Calculated properties

Compound; Symmetry; Functional; Result; observed
MgFe3P3O12; #1; HSE06; computed least direct gap 1.53 eV; -
UNa2Te2O10; #12; HSE06; "computed least direct gap 4.02 eV; computed band gap with spin-orbit coupling 3.92 eV; computed least direct gap with spin-orbit coupling 3.94 eV"; -
V4SiSe4S4; #216; HSE06; computed least direct gap 1.48 eV; -
C30H28N2O4S4; P-1; HSE06; "computed least direct gap 1.87 eV; computed band gap with spin-orbit coupling 1.79 eV"; -
La2MgMoO6; P-1; HSE06; computed least direct gap 1.81 eV; -
Tl3La2ScS6; C2/m; r²SCAN+rVV10; "computed least direct gap 2.01 eV; computed band gap with spin-orbit coupling 1.65 eV"; -
Rb2NaInCl6; Fm-3m; HSE06; "computed least direct gap 4.64 eV; computed band gap with spin-orbit coupling 4.62 eV"; -
RuSe2; Pa-3; HSE06; "computed least direct gap 1.40 eV; computed band gap with spin-orbit coupling 1.25 eV"; optical gap 1.0 eV (298 K)
CaWN3; C2/m; HSE06; "computed least direct gap 1.48 eV; computed band gap with spin-orbit coupling 1.44 eV; computed least direct gap with spin-orbit coupling 1.47 eV"; -
KBS4O14; #9; HSE06; "computed least direct gap 7.88 eV; computed band gap with spin-orbit coupling 7.86 eV"; -
C8H2Br4S2; #15; HSE06; "computed least direct gap 3.44 eV; computed band gap with spin-orbit coupling 3.29 eV"; -
RhGaCoS4; #91; HSE06; computed least direct gap 0.81 eV; -